DFT results

hydroxylated α-Al2O3(0001) (15.3 bridging OH/nm²), band of the symmetric Ru-C stretch of CH bonded to two C and Ru (one mode per cell) at the reacting site after the step O-H* + Ru(EtCp)2 → O-Ru(EtCp)* + EtCpH, cell area 1.4 nm² by DFT-PBEsol (remark: such values missed their lab check in r2SCAN+rVV10; the product may have lower forms; less sure, as it couples to atoms that were held) => ω_harm 437 cm⁻¹
α-cristobalite SiO2(101) surface with 4.9 single silanol groups per nm², band of the torsion of OH bonded to Si (one mode per cell) at the reacting site after the step Zn-O-H* + Hf(NMe2)4 → Zn-O-Hf(NMe2)3* + HNMe2 (earlier: ZnMe2 binds at O-H and loses Me as CH4, then H2O replaces the grafted group's Me with OH, releasing CH4), cell area 1.6 nm² by r2SCAN+rVV10 (remark: such values missed their lab check in r2SCAN+rVV10; the product may have lower forms) => ω_harm 944 cm⁻¹, harmonic frequency of the deuterated isotopologue (D replacing H) 681 cm⁻¹
uncovered (110) face of tungsten, band of the bend of CH bonded to two C and Ru (the 2nd highest in wavenumber of 6 such; one mode per cell) at the reacting site after the step RuCp2 → Ru(C5H5)* + C5H5*, cell area 1.1 nm² by DFT-PBEsol (remark: such values missed their lab check in r2SCAN+rVV10; the product may have lower forms) => ω_harm 1224 cm⁻¹
beta-gallium oxide, substitutional Si impurity at the Ga site paired with an O self-interstitial, charge +1, at a 4-fold site of Ga and a 3-fold site of O, Cs symmetry, local vibrational mode: the 2nd highest of 5 by RPBE at r2SCAN's lattice (remark: its lab check passed, but had no case like this) => harmonic vibrational wavenumber 929 cm⁻¹
hexagonal lanthanum oxide, interstitial H atom paired with an interstitial H atom, charge 0, C2h symmetry, local vibrational mode: the 3rd highest of 4, mainly a rattling of the whole H2 molecule by PBEsol at r2SCAN's lattice => harmonic vibrational wavenumber 690 cm⁻¹
hafnium silicate (I41/amd), substitutional P impurity at the Si site paired with a substitutional Ti impurity at the Hf site, charge 0, C2v symmetry, local vibrational mode: the 2nd highest of 2 by RPBE at r2SCAN's lattice (remark: its lab check passed, but had no case like this; may lie within the host's longitudinal optical band) => harmonic vibrational wavenumber 1121 cm⁻¹
molybdenite (molybdenum disulfide) (P63/mmc), substitutional Ti impurity at the Mo site paired with an interstitial H atom, 2H polytype, at the measured lattice, charge -1, Cs symmetry, local vibrational mode: the highest of 3, mainly a stretch of S-H by RPBE (remark: the structure may be metastable in r2SCAN) => harmonic vibrational wavenumber 2459 cm⁻¹
cubic scandium oxide (Ia-3), missing O atom paired with an interstitial H atom, charge +1, C1 symmetry, local vibrational mode: the 2nd highest of 3 by DFT-r2SCAN (remark: the H fills the vacancy) => harmonic vibrational wavenumber 960 cm⁻¹
otherwise clean Si(111)-2×2 with adatoms, loss peak (mostly the Ge-H stretch of GeH bonded to three Si) in the infrared difference spectrum (after less before, reacting groups only, field normal to the surface, 20 cm-1 line width) of the step H* + H* → H2(g) (at an adatom and the nearest rest atom (Si-H and Ge-H)), cell area 1.5 nm² by r2SCAN+rVV10 (remark: the product may have lower forms) => ω_harm 2072 cm⁻¹
H–Ge(111) (one Ge–H bond per surface Ge), band of the bend of GeH bonded to three Ge (10 modes per cell) at the reacting site before the step Ge-H* + MoO2Cl2 → Ge-MoO2Cl* + HCl, cell area 1.2 nm² by rev-vdW-DF2 => intensity-weighted mean harmonic frequency 533 cm⁻¹
bare Mo(110), band of the antisymmetric deformation of CH3 bonded to O (2 modes per cell) at the reacting site before the step OMe* → H2C=O* + H* (earlier: OMe is adsorbed alone), 1.1 nm² cell by rev-vdW-DF2 (remark: such values missed their lab check in r2SCAN+rVV10) => intensity-weighted mean harmonic frequency 1423 cm⁻¹
amorphous InGaZnO4 with 6.9 OH/nm², band of the symmetric C-H stretch of CH2 bonded to C and Zn (one mode per cell) at the reacting site after the step O-H* + ZnEt2 → O-ZnEt* + C2H6, cell area 1.2 nm² by DFT-PBEsol (remark: such values missed their lab check in r2SCAN+rVV10; one small patch, and a learned potential made the glass; the product may have lower forms) => ω_harm 2953 cm⁻¹
β-Si3N4(0001) (NH2: 6.0 nm⁻², NH: 6.0 nm⁻²), band of the symmetric Si-N stretch of N bonded to Hf and two Si (one mode per cell) at the reacting site before the step N-H* + N-Hf(NH2)3* → (N)2Hf(NH2)2* + NH3 (earlier: HfCl4 binds at N-H and loses Cl as HCl, then NH3 replaces the grafted group's Cl with NH2, releasing HCl (three times)), cell area 1.5 nm² by rev-vdW-DF2 (remark: such values missed their lab check in r2SCAN+rVV10) => ω_harm 815 cm⁻¹
zinc-blende Si0.5Ge0.5 (F-43m), missing Ge atom paired with an interstitial O atom, an ordered alloy, charge 0, C2v symmetry, local vibrational mode: the 4th highest of 5, mostly of atoms other than the defect's O by DFT-r2SCAN => harmonic vibrational wavenumber 422 cm⁻¹
zinc-blende indium phosphide (F-43m), substitutional Be impurity at the In site paired with a substitutional S impurity at the P site, charge 0, C3v symmetry, local vibrational mode: the 6th highest of 6, mostly of atoms other than the defect's Be, in a phonon gap by DFT-r2SCAN (remark: its lab check passed, but had no case like this) => harmonic vibrational wavenumber 191 cm⁻¹, vibrational frequency in the harmonic approximation with one sulfur-32 atom 2.41 Å from the defect's beryllium replaced by sulfur-34 186 cm⁻¹
uncovered (0001) face of ruthenium, band of the antisymmetric N-H stretch of NH2 bonded to two Ru (2 modes per cell) at the reacting site after the step N2H4 → NH2* + NH2* (N2H4 dissociates at its N-N bond), cell area 1.0 nm² by rev-vdW-DF2 (remark: such values missed their lab check in r2SCAN+rVV10; the product may have lower forms) => intensity-weighted mean harmonic frequency 3386 cm⁻¹
4H-silicon carbide, substitutional B impurity at the C site paired with a substitutional Cl impurity at the C site, 4H polytype, charge -2, C1 symmetry, local vibrational mode: the only one, mainly a stretch of Si-B by RPBE at r2SCAN's lattice (remark: may lie within the host's longitudinal optical band) => harmonic vibrational wavenumber 961 cm⁻¹
cubic indium oxide, substitutional Mg impurity at the In site paired with a substitutional Si impurity at the In site, charge 0, C1 symmetry, local vibrational mode: the 2nd highest of 6 found about its light atoms, mainly a stretch of O-Si by HSE06 at r2SCAN's lattice (remark: its lab check passed, but had no case like this; the structure may be metastable in r2SCAN; further local modes may be missing) => harmonic vibrational wavenumber 773 cm⁻¹
C (Fd-3m), S on C's site next to interstitial C, charge +2, C1 symmetry, local vibrational mode: the 3rd highest of 3 found about its light atoms, mostly of atoms other than the defect's C by PBEsol at r2SCAN's lattice => harmonic vibrational wavenumber 1476 cm⁻¹
uncovered (0001) face of cobalt, band of the Co-O stretch of O bonded to three Co and Mo (mixed with the Mo-O stretch of O bonded to three Co and Mo; one mode per cell) at the reacting site after the step MoOCl4 → MoOCl3* + Cl*, cell area 0.8 nm² by r2SCAN+rVV10 (remark: such values missed their lab check in r2SCAN+rVV10; the product may have lower forms) => ω_harm 510 cm⁻¹
uncovered (111) face of iridium, band of the rock of CH2 bonded to two Ir (mixed with the in-plane vibration of H bonded to three Ir; one mode per cell) at the reacting site after the step Me* → CH2* + H* (earlier: Me is adsorbed alone), cell area 1.0 nm² by r2SCAN+rVV10 (remark: such values missed their lab check in r2SCAN+rVV10; other bonds also changed, which the equation doesn't show; the product may have lower forms) => ω_harm 724 cm⁻¹, harmonic frequency of the deuterated isotopologue (D replacing H) 540 cm⁻¹
zinc-blende gallium arsenide (F-43m), substitutional Cu impurity at the Ga site paired with a substitutional Si impurity at the Ga site, charge -1, Cs symmetry, local vibrational mode: the highest of 3 by DFT-r2SCAN => harmonic vibrational wavenumber 382 cm⁻¹, ω_harm (64-site cell, 1 k-point) 379 cm⁻¹, harmonic wavenumber for ²⁸Si → ³⁰Si isotopic substitution at the Si atom of the defect 372 cm⁻¹
hydroxylated monoclinic HfO2(001), with 7.6 bridging OH per nm², band of the O-H stretch of hydrogen-bonded OH bonded to two Hf (one mode per cell) at the reacting site after the step O-H* + O-MoO2Cl* → (O)2MoO2* + HCl (earlier: MoO2Cl2 binds at O-H and loses Cl as HCl), 1.1 nm² cell by r2SCAN+rVV10 (remark: such values missed their lab check in r2SCAN+rVV10; the product may have lower forms) => ω_harm 3006 cm⁻¹, harmonic frequency of the deuterated isotopologue (D replacing H) 2192 cm⁻¹
bare AlN(10-10), band of the symmetric C-H stretch of CH3 bonded to N (6 modes per cell) at the reacting site after the step Hf(NMe2)4 → Hf(NMe2)3* + NMe2*, 0.9 nm² cell by DFT-PBEsol (remark: the product may have lower forms) => intensity-weighted mean harmonic frequency 2863 cm⁻¹